t-HfO2 (101) slab in vacuum (P42/nmc, 6 cation layers), indexed on a 3.6 × 3.6 × 5.2 Å cell, bare, doped with 2 Dy for Hf and 1 O vacancy per 45 Å² cell, dopants in the middle layers by r2SCAN+rVV10 (remark: not checked against measurements; the doped film is only metastable) => mean effective co-ordination number of dysprosium 7.3, ⟨d_bond⟩ of Dy 2.310 Å, mean Dy Bader charge 2.13 e, distance between the two closest Dy atoms 3.52 Å, minimum distance between Dy and the oxygen vacancy 4.07 Å, average change in the vectors between bonded atoms far from any dopant 0.13 Å